Computed values

DD-PBE0 gives NaICl2 in R-3m a computed widest DOS gap near the Fermi level EF of 3.597 eV and a computed ε(lowest unoccupied) − ε(highest occupied) of 3.597 eV.
DSH predicts that Se_Te in Au3NbTe4 in P-43m (1 in 16) has a computed widest DOS gap near the Fermi level EF of 1.699 eV and a computed ε(lowest unoccupied) − ε(highest occupied) of 1.699 eV.
DFT (LDA) gives Al substituting for Zn in MgZnS2 in Pmn21 (1 in 16) a computed widest DOS gap near the Fermi level EF of 2.618 eV and a computed ε(lowest unoccupied) − ε(highest occupied) of 0.000 eV.
DFT-PBEsol gives Ge_Sn in Sn2Zr3Se8 in C2/m (1 in 4) a computed widest DOS gap near the Fermi level EF of 0.395 eV and a computed ε(lowest unoccupied) − ε(highest occupied) of 0.395 eV.
DFT-HSE06 predicts that F substituting for O (4-fold site) in Ba2Sc2O5 in Cm (1 in 20) (remark: doubtful: the cell, or its vacuum, may be too small for this result) has a computed widest DOS gap near the Fermi level EF of 2.331 eV and a computed ε(lowest unoccupied) − ε(highest occupied) of 1.286 eV.
optB88-vdW gives Ge_Al in LiHfPtAl in F-43m (1 in 8) a computed widest DOS gap near the Fermi level EF of 1.413 eV and a computed ε(lowest unoccupied) − ε(highest occupied) of 0.000 eV.
MN15 gives a neutral S-on-Te antisite (site 5 of 5) in Cd2Hg4STe5 in P3m1 (36-atom cell) a computed widest DOS gap near the Fermi level EF of 1.046 eV and a computed ε(lowest unoccupied) − ε(highest occupied) of 1.046 eV.
DFT-HSE06 gives ordered AlP0.25As0.75 in I-42m a computed widest DOS gap near the Fermi level EF of 2.050 eV and a computed ε(lowest unoccupied) − ε(highest occupied) of 2.050 eV.